compound & space group & case & method & result \\
\hline
Ca₃Rh₄Sn₂ & C2/m & Mössbauer hyperfine parameters of 119Sn & r2SCAN & Sn isomer shift relative to CaSnO₃ or SnO₂ 1.69 mm/s; Sn quadrupole splitting -1.75 mm/s; tin electric field gradient (Vzz) 20.8 ×10²¹ V/m²; tin electric field gradient (EFG) asymmetry parameter 0.30 \\
TiPt₂Cu & I4/mmm & - & r2SCAN & spectral reflectance R(λ) at 450 nm 55 %; spectral reflectance R(λ) at 550 nm 58 %; spectral reflectance R(λ) at 633 nm 55 %; spectral reflectance R(λ) at 650 nm 54 % \\
Co₂TiGa & P4/mmm & - & r2SCAN & interband part of Im ε(ω) at a photon energy of 0.5 eV 19; interband part of Im ε(ω) at a photon energy of 0.75 eV 15; interband part of Im ε(ω) at a photon energy of 1 eV 11; interband part of Im ε(ω) at a photon energy of 1.25 eV 14; interband part of Im ε(ω) at a photon energy of 1.5 eV 13; interband part of Im ε(ω) at a photon energy of 2 eV 23 \\
Ag₂ZnAlSe₄ & I-4 & - & r2SCAN+rVV10 & average Bader volume per Ag atom 22.5 Å3; average Bader volume per Zn atom 14.5 Å3; average Bader volume per Al atom 6.3 Å3; average Bader volume per Se atom 31.7 Å3 \\
ZrNiRhIn & F-43m & - & r2SCAN & mean atomic volume 16 Å³ per atom \\
C₃H₄AgN₃ & Pna2₁ & - & r2SCAN + SOC & spin splitting of the valence band 0.00 meV; energy separation of the spin-split conduction bands 0.00 meV \\
Li₂Cu₃SbO₈ & R-3 & - & r2SCAN & electron density-of-states effective mass 2.6 m_e; effective conduction band density of states (300 K) 1.1e+20 cm⁻³; gap to the next-higher conduction band 0.63 eV; mh 3.4 m_e; mdh* 6.4 m_e; effective density of states in the valence band at room temperature 4.1e+20 cm⁻³ \\
HfZrZn₂ & P4/mmm & - & r2SCAN & incompressibility 120 GPa \\